Task: estimate the r2SCAN+rVV10 result for a coherent periodic TiO2/GeO2 multilayer in the anatase structure with (001)-oriented layers (I-4m2 phase, 5/1 cation-layer periodicity, no external stress) (remark: not checked against measurements).
Answer: average Ti–ligand bond length 1.942 Å, min. Ti bond length 1.920 Å, effective coordination number of Ti 5.9, largest Ti displacement magnitude u_max from ideal positions 0.04 Å, average Ge–ligand bond length 1.898 Å and min. Ge bond length 1.878 Å

Task: estimate the r2SCAN+rVV10 result for α-PbO2-structured TiO2 with 1 Ti replaced by B and 1 O replaced by F in a cell of 16 formula units (lowest-energy configuration found, zero stress, space group P1) (remark: not checked against measurements; the α-PbO2-type cell's phonons weren't tested).
Answer: average Ti–ligand bond length 1.937 Å, effective coordination number of Ti 5.5, average B–ligand bond length 1.387 Å and effective coordination number of B 3